Calculated properties

PBEsol predicts that ZnAg<sub>2</sub>GeS<sub>4</sub> in I-42m, tetragonal has an electron effective mass of 0.11 m_0.
LDA gives C<sub>26</sub>H<sub>18</sub>Se<sub>2</sub> in P-1, triclinic (under 0.5 GPa pressure) (remark: doubtful) an electron effective mass of 9.24 m_0.
MGGAC gives Al<sub>2</sub>ZnS<sub>4</sub> in P-3m1, trigonal an electron effective mass of 0.60 m_0.
Experimentally, Ne (solid, Fm-3m) at ambient pressure has an electron mass of 0.5 m_e (from Wannier series of Xe impurity, impurity exciton spectra). r2SCAN predicts that Ne in Im-3m (at 2 GPa) has an electron effective mass of 0.74 m_0.